Crystal & Space group & System & Theory & Remark & Result \\
\hline
lanthanum sesquioxide & R$\bar{3}$c & temperature: 300 & Boltzmann equation in the hybrid HSE06 & - & HSE06 lattice thermal conductivity κ$_{lat}$ at room temperature, averaged over x, y and z 5.6 W m-1 K-1; smallest eigenvalue of κ$_{lat}$ (HSE06, phonon BTE, T = 300 K) 4.79 W m-1 K-1; HSE06 Boltzmann-transport lattice thermal conductivity anisotropy (highest/lowest direction) at room temperature 1.24; HSE06-BTE average phonon linewidth normalized by frequency at room temperature 3.13 %; ratio of coherences' conductivity κ$_{C}$ to total lattice thermal conductivity at room temperature (Boltzmann equation, HSE06) 6.64 % \\
CsYNi$_{4}$Hf$_{4}$Te$_{10}$ & Cm & temperature: 300 & Boltzmann equation in the hybrid HSE06 & - & HSE06 lattice thermal conductivity κ$_{lat}$ at room temperature, averaged over x, y and z 1 W m-1 K-1; smallest eigenvalue of κ$_{lat}$ (HSE06, phonon BTE, T = 300 K) 0.09 W m-1 K-1; HSE06 Boltzmann-transport lattice thermal conductivity anisotropy (highest/lowest direction) at room temperature 19.19; HSE06-BTE average phonon linewidth normalized by frequency at room temperature 1.98 %; ratio of coherences' conductivity κ$_{C}$ to total lattice thermal conductivity at room temperature (Boltzmann equation, HSE06) 11.20 % \\
BeAl2SiN4 & I-42m & temperature: 300 & Boltzmann equation in the hybrid HSE06 & - & HSE06 lattice thermal conductivity κ$_{lat}$ at room temperature, averaged over x, y and z 114.2 W m-1 K-1; smallest eigenvalue of κ$_{lat}$ (HSE06, phonon BTE, T = 300 K) 107.87 W m-1 K-1; HSE06 Boltzmann-transport lattice thermal conductivity anisotropy (highest/lowest direction) at room temperature 1.18; HSE06-BTE average phonon linewidth normalized by frequency at room temperature 0.24 %; ratio of coherences' conductivity κ$_{C}$ to total lattice thermal conductivity at room temperature (Boltzmann equation, HSE06) 0.24 % \\
Pt2TiO6 & P-31m & temperature: 300 & Boltzmann equation in the hybrid HSE06 & - & HSE06 lattice thermal conductivity κ$_{lat}$ at room temperature, averaged over x, y and z 24.2 W m-1 K-1; smallest eigenvalue of κ$_{lat}$ (HSE06, phonon BTE, T = 300 K) 17.50 W m-1 K-1; HSE06 Boltzmann-transport lattice thermal conductivity anisotropy (highest/lowest direction) at room temperature 1.58; HSE06-BTE average phonon linewidth normalized by frequency at room temperature 0.86 %; ratio of coherences' conductivity κ$_{C}$ to total lattice thermal conductivity at room temperature (Boltzmann equation, HSE06) 1.63 % \\
ScAlTeO6 & P312 & temperature: 300 & Boltzmann equation in the hybrid HSE06 & - & HSE06 lattice thermal conductivity κ$_{lat}$ at room temperature, averaged over x, y and z 14.1 W m-1 K-1; smallest eigenvalue of κ$_{lat}$ (HSE06, phonon BTE, T = 300 K) 11.09 W m-1 K-1; HSE06 Boltzmann-transport lattice thermal conductivity anisotropy (highest/lowest direction) at room temperature 1.41; HSE06-BTE average phonon linewidth normalized by frequency at room temperature 0.85 %; ratio of coherences' conductivity κ$_{C}$ to total lattice thermal conductivity at room temperature (Boltzmann equation, HSE06) 1.38 % \\
MgGa$_{2}$GeN$_{4}$ & I$\bar{4}$2m & temperature: 300 & Boltzmann equation in the hybrid HSE06 & - & HSE06 lattice thermal conductivity κ$_{lat}$ at room temperature, averaged over x, y and z 91.2 W m-1 K-1; smallest eigenvalue of κ$_{lat}$ (HSE06, phonon BTE, T = 300 K) 90.84 W m-1 K-1; HSE06 Boltzmann-transport lattice thermal conductivity anisotropy (highest/lowest direction) at room temperature 1.01; HSE06-BTE average phonon linewidth normalized by frequency at room temperature 0.41 %; ratio of coherences' conductivity κ$_{C}$ to total lattice thermal conductivity at room temperature (Boltzmann equation, HSE06) 0.15 % \\
Cd2SeS & P-4m2 & temperature: 300 & Boltzmann equation in the hybrid HSE06 & - & HSE06 lattice thermal conductivity κ$_{lat}$ at room temperature, averaged over x, y and z 11.7 W m-1 K-1; smallest eigenvalue of κ$_{lat}$ (HSE06, phonon BTE, T = 300 K) 11.56 W m-1 K-1; HSE06 Boltzmann-transport lattice thermal conductivity anisotropy (highest/lowest direction) at room temperature 1.02; HSE06-BTE average phonon linewidth normalized by frequency at room temperature 2.23 %; ratio of coherences' conductivity κ$_{C}$ to total lattice thermal conductivity at room temperature (Boltzmann equation, HSE06) 0.50 % \\
NbSbO$_{5}$ & C2 & temperature: 300 & Boltzmann equation in the hybrid HSE06 & - & HSE06 lattice thermal conductivity κ$_{lat}$ at room temperature, averaged over x, y and z 11.6 W m-1 K-1; smallest eigenvalue of κ$_{lat}$ (HSE06, phonon BTE, T = 300 K) 8.56 W m-1 K-1; HSE06 Boltzmann-transport lattice thermal conductivity anisotropy (highest/lowest direction) at room temperature 1.70; HSE06-BTE average phonon linewidth normalized by frequency at room temperature 1.30 %; ratio of coherences' conductivity κ$_{C}$ to total lattice thermal conductivity at room temperature (Boltzmann equation, HSE06) 3.00 % \\
CsGaOCl2 & Pbcm & temperature: 300 & Boltzmann equation in the hybrid HSE06 & - & HSE06 lattice thermal conductivity κ$_{lat}$ at room temperature, averaged over x, y and z 0.60 W m-1 K-1; smallest eigenvalue of κ$_{lat}$ (HSE06, phonon BTE, T = 300 K) 0.29 W m-1 K-1; HSE06 Boltzmann-transport lattice thermal conductivity anisotropy (highest/lowest direction) at room temperature 4.17; HSE06-BTE average phonon linewidth normalized by frequency at room temperature 7.00 %; ratio of coherences' conductivity κ$_{C}$ to total lattice thermal conductivity at room temperature (Boltzmann equation, HSE06) 24.37 % \\
Ti$_3$CrCu$_3$HoO$_{12}$ & R$\bar{3}$ & temperature: 300 & Boltzmann equation in the hybrid HSE06 & without scattering by spins & HSE06 lattice thermal conductivity κ$_{lat}$ at room temperature, averaged over x, y and z 3.43 W m-1 K-1; smallest eigenvalue of κ$_{lat}$ (HSE06, phonon BTE, T = 300 K) 3.41 W m-1 K-1; HSE06 Boltzmann-transport lattice thermal conductivity anisotropy (highest/lowest direction) at room temperature 1.01 \\
copper(II) niobate & I222 & temperature: 300 & Boltzmann equation in the hybrid HSE06 & without scattering by spins & HSE06 lattice thermal conductivity κ$_{lat}$ at room temperature, averaged over x, y and z 7.05 W m-1 K-1; smallest eigenvalue of κ$_{lat}$ (HSE06, phonon BTE, T = 300 K) 5.22 W m-1 K-1; HSE06 Boltzmann-transport lattice thermal conductivity anisotropy (highest/lowest direction) at room temperature 1.83 \\
MgGa$_{2}$N$_{2}$ & R$\bar{3}$m & temperature: 300 & Boltzmann equation in the hybrid HSE06 & - & HSE06 lattice thermal conductivity κ$_{lat}$ at room temperature, averaged over x, y and z 22.9 W m-1 K-1; smallest eigenvalue of κ$_{lat}$ (HSE06, phonon BTE, T = 300 K) 22.76 W m-1 K-1; HSE06 Boltzmann-transport lattice thermal conductivity anisotropy (highest/lowest direction) at room temperature 1.01; HSE06-BTE average phonon linewidth normalized by frequency at room temperature 1.37 %; ratio of coherences' conductivity κ$_{C}$ to total lattice thermal conductivity at room temperature (Boltzmann equation, HSE06) 0.75 % \\
ScAl(BO3)2 & R-3 & temperature: 300 & Boltzmann equation in the hybrid HSE06 & - & HSE06 lattice thermal conductivity κ$_{lat}$ at room temperature, averaged over x, y and z 20.9 W m-1 K-1; smallest eigenvalue of κ$_{lat}$ (HSE06, phonon BTE, T = 300 K) 18.94 W m-1 K-1; HSE06 Boltzmann-transport lattice thermal conductivity anisotropy (highest/lowest direction) at room temperature 1.15; HSE06-BTE average phonon linewidth normalized by frequency at room temperature 0.84 %; ratio of coherences' conductivity κ$_{C}$ to total lattice thermal conductivity at room temperature (Boltzmann equation, HSE06) 1.76 % \\
ScIr(BO$_{3}$)$_{2}$ & R$\bar{3}$ & temperature: 300 & Boltzmann equation in the hybrid HSE06 & - & HSE06 lattice thermal conductivity κ$_{lat}$ at room temperature, averaged over x, y and z 25.2 W m-1 K-1; smallest eigenvalue of κ$_{lat}$ (HSE06, phonon BTE, T = 300 K) 18.63 W m-1 K-1; HSE06 Boltzmann-transport lattice thermal conductivity anisotropy (highest/lowest direction) at room temperature 1.53; HSE06-BTE average phonon linewidth normalized by frequency at room temperature 0.80 %; ratio of coherences' conductivity κ$_{C}$ to total lattice thermal conductivity at room temperature (Boltzmann equation, HSE06) 1.01 % \\
AcAlO$_{3}$ & Pm$\bar{3}$m & temperature: 300 & Boltzmann equation in the hybrid HSE06 & - & HSE06 lattice thermal conductivity κ$_{lat}$ at room temperature, averaged over x, y and z 15.1 W m-1 K-1; smallest eigenvalue of κ$_{lat}$ (HSE06, phonon BTE, T = 300 K) 15.09 W m-1 K-1; HSE06 Boltzmann-transport lattice thermal conductivity anisotropy (highest/lowest direction) at room temperature 1.00; HSE06-BTE average phonon linewidth normalized by frequency at room temperature 1.57 %; ratio of coherences' conductivity κ$_{C}$ to total lattice thermal conductivity at room temperature (Boltzmann equation, HSE06) 2.84 % \\
SrLaAlSiO6 & F-43m & temperature: 300 & Boltzmann equation in the hybrid HSE06 & - & HSE06 lattice thermal conductivity κ$_{lat}$ at room temperature, averaged over x, y and z 12.4 W m-1 K-1; smallest eigenvalue of κ$_{lat}$ (HSE06, phonon BTE, T = 300 K) 12.38 W m-1 K-1; HSE06 Boltzmann-transport lattice thermal conductivity anisotropy (highest/lowest direction) at room temperature 1.00; HSE06-BTE average phonon linewidth normalized by frequency at room temperature 1.80 %; ratio of coherences' conductivity κ$_{C}$ to total lattice thermal conductivity at room temperature (Boltzmann equation, HSE06) 6.00 % \\